Computed values

Formula  Symmetry  System  Theory  Remark  Result
neutral Li atom interacting with a neutral Si atom in vacuum  -  μ < 0 if Si is δ−, lowest-energy electronic solution found  scalar-relativistic r2SCAN  -  net electric dipole at a pair distance of 0.25 Å -1.19 D; net electric dipole at a pair distance of 0.3 Å -0.55 D; net electric dipole at a pair distance of 0.35 Å -0.06 D; net electric dipole at a pair distance of 0.4 Å 0.10 D; net electric dipole at a pair distance of 0.45 Å 0.10 D; net electric dipole at a pair distance of 0.5 Å 0.01 D
amorphous SiO2 surface bearing 4.1 OH groups per nm²  -  bis(ethylbenzene)molybdenum adsorbed on a full inhibitor layer of acetic acid (bound by AcOH + OH* → C2H3O2* + H2O; 3.4 per nm²), less one molecule per cell,, in-plane cell area 1.45 nm²  transition-state theory on r2SCAN+rVV10  not checked against measurements; a structure isn't fully relaxed; one patch of a glass that a learned potential made; the slab has a lower form; with estimated vibrations  log10 of the molecular desorption rate constant in s⁻¹ at 150 °C 11.7
theta-aluminum oxide  No. 12  Vac_{O}-Vac_{O} pair, ground-state structure at each charge state q  HSE06  not checked against measurements  relaxation volume in charge state -1 with the Fermi level at the valence band maximum -1.4 Å3; relaxation volume at charge -1, Fermi level at the bottom of the conduction band -8.6 Å3
NiSi(111) slab with one O atom substituted at the Si site 2.5 Å below its Ni/Si-terminated surface  -  oxygen atom shifts off its nominal site on relaxing, crystal axes b < a < c  BEEF-vdW on rescaled rev-vdW-DF2 geometries  the same calculation in rev-vdW-DF2 missed its lab check on pure metals; a whole plane shifted sideways, so it may depend on the slab's size; metastable, as the impurity lies over 1 eV lower away from the site; reference state: a whole plane shifted sideways, so it may depend on the slab's size  energy of segregation from the corresponding site 4.9 Å deep to this site (negative if favorable) -0.02 eV
polar orthorhombic (Pca21) HfO2 with La on 3.12% of the cation sites and Nb on 3.12% of the cation sites  -  unstressed, one Hf30LaNbO64 SQS, +P to −P along the lowest unconstrained path located, 32 f.u. switched  r2SCAN+rVV10  -  volume per cation site at the transition state 33.21 Å3; theoretical band-gap energy (at the transition state) 3.53 eV
diniobium nitride  No. 162  neutral Vac_{N}, energetically preferred site on the N sublattice, atom removed to a reservoir of elemental nitrogen  PBEsol on rescaled r2SCAN geometries  not checked against measurements  ΔE_f 3.82 eV
amorphous HfO2 with 6.7 OH per nm²  -  reaction O-H* + HfCpCl3 → O-HfCl3* + CpH (HfCpCl3 = trichloro(cyclopentadienyl)hafnium) at a full inhibitor layer of bis(dimethylamino)dimethylsilane (bound by SiMe2(NMe2)2 + H* → SiC4H12N* + C2H7N; 1.7 per nm²), 1.19 nm² cell  HSE06-D3(BJ)//r2SCAN+rVV10  not checked against measurements; one patch of a glass that a learned potential made  ΔE‡ relative to the separated reactants 0.64 eV; ΔE‡ (from the adsorbed state) 1.39 eV; shift of the transition-state energy by the inhibitor, inhibited less uninhibited surface, each at its best site 1.95 eV; reaction energy to the adsorbed products, relative to the separated reactants -1.07 eV; reaction energy from the separated reactants to the separated products -0.35 eV
bare copper(111)  -  reaction Hf(OiPr)4 → C12H27HfO4* + H* (by C-H scission; Hf(OiPr)4 = tetraisopropoxohafnium) at a full inhibitor layer of butanethiol (bound by BuSH → C4H9S* + ½ H2; 6.1 per nm²), less one molecule per cell,, in-plane cell area 1.48 nm²  r2SCAN+rVV10  not checked against measurements; an unconfirmed saddle  ΔE‡ relative to the separated reactants 1.17 eV; ΔE‡ (from the adsorbed state) 2.08 eV; shift of the transition-state energy by the inhibitor, inhibited less uninhibited surface, each at its best site 2.19 eV
(0001) surface of ruthenium with every fcc hollow occupied by one hydrogen atom  -  Si atom (in C6H19N2Si, which has no bond to the surface; bonded to 2 N and 2 C) of reacted SiMe2(NMe2)2 (turned into C6H19N2Si (with H from the slab, with no bond to the surface)), surface coverage 0.99 nm⁻²  r2SCAN+rVV10  other products may be lower  minimum bond distance r_min(Si–N) 1.69 Å; longest Si–N bond 1.89 Å; minimum bond distance r_min(Si–C) 1.84 Å; longest Si–C bond 1.87 Å; Δz above the uppermost heavy atom of the adsorbate-free surface 4.6 Å
Sn(NMe2)4 adsorbed on Si0.5Ge0.5(100)-(2×1), with one H on each dimer atom  -  coverage 0.82 per nm², intact  r2SCAN+rVV10  not checked against measurements; one random arrangement of the alloy; at best metastable, as a reacted form is lower in r2SCAN+rVV10  binding energy to the surface (negative if bound) -0.68 eV
Me3In adsorbed on clean Mo(110)  -  adsorbed without dissociation, 0.89/nm²  r2SCAN+rVV10  this method missed its lab check; partly dissociated, with a bond stretched by over 18%; at best metastable, as a reacted form is lower in r2SCAN+rVV10  binding energy to the surface (negative if bound) -2.11 eV
the gas-phase abstraction GeCl4 + CH3 → GeCl3 + CH3Cl  -  -  ωB97X-D3(BJ)  -  length of the reacting Ge–Cl bond in the first reactant 2.11 Å; Mayer bond index for the Ge-Cl bond that reacts in the first reactant 1.12; Ge partial charge in the first reactant (Hirshfeld scheme) 0.42 e
aqueous-phase [Ti(C2H3O2)(OH)3(H2O)]  -  distorted octahedral, singlet, ligand bound by 2 carboxyl O; ligand, in any protonation state: acetate  B3LYP-D4/C-PCM with no outer waters  -  minimum Ti–O_carboxyl bond distance 2.111 Å; greatest interatomic distance between titanium and a carboxyl oxygen bonded to it 2.189 Å; titanium–hydroxide bond length 1.828 Å; Ti–O(H2O) bond length 2.266 Å
gaseous WH2  -  name: tungsten dihydride  ωB97M-V//ωB97X-D3(BJ)  not checked against measurements  vertical ionization energy 8.28 eV; adiabatic ionization energy (rearranged cation) 8.31 eV; adiabatic electron affinity (AEA) 0.74 eV; anion vertical electron detachment energy (VEDE) 1.74 eV
bare C54-TiSi2(001)  -  reaction [C2H3O2]* + Hf(NMe2)4 → NMe2* + [C2H3O2]Hf(NMe2)3* (Hf(NMe2)4 = tetrakis(dimethylamido)hafnium) at a full inhibitor layer of acetic acid (bound by AcOH → C2H3O2* + H*; 3.2 per nm²), 1.57 nm² cell, gas at 10 Pa  transition-state theory on rev-vdW-DF2//r2SCAN+rVV10  not checked against measurements; from a constrained structure, not a true saddle; the slab has a lower form; with estimated vibrations  Arrhenius activation energy at 250 °C, relative to the adsorbed state 0.64 eV; log k (base 10, k in s⁻¹) for the surface reaction from the adsorbed state at 250 °C 1.9; log10 of the rate constant of the reverse reaction in s⁻¹ at 250 °C 12.7; log10(forward TOF / s⁻¹) at 250 °C, without the back reaction -6.5
gaseous WH2F3⁻  -  singlet, anion of: trifluorodihydridotungsten  ωB97X-D3(BJ)  a ground state's spin is unsure  zero-point energy E_ZP 0.531 eV; lowest harmonic frequency 142 cm⁻¹; largest harmonic wavenumber 1962 cm⁻¹